Calculated properties

Within TM, HgPdSc4 (P4/mmm) is found to have a ΔEf of -0.39 eV per atom.
B4P2AsSb (P3m1) was studied in WC, where its ΔEf equals -0.04 eV per atom.